Computed values

1. aqueous conversion of [Ta(OH)3(H2O)3]²⁺ (distorted octahedral, singlet) to [Ta(OH)3(H2O)4]²⁺ (pentagonal bipyramidal, singlet), liquid water as the balancing species: LC-ωPBE-D3(BJ)/SMD//B3LYP-D4 with no outer waters (remark: not checked against measurements) ΔG⦵ at 25 °C 21.6 kJ mol⁻¹